First-principles data

monoclinic ZrO2 [P2_1/c], In atom occupying a Zr lattice site (In_Zr), charge -1, atom: Zr with 7 O at 2.00 to 2.29 Å, 3.9 Å from the defect / r²SCAN ΔSCF (remark: such values missed their lab check, which had only other elements) / binding-energy shift of the Zr 3d photoemission peak from its position in the defect-free material -0.28 eV / initial-state Zr 3d binding-energy shift with respect to the pristine crystal -0.29 eV / core-hole screening component of the zirconium 3d XPS chemical shift vs. the defect-free crystal 0.01 eV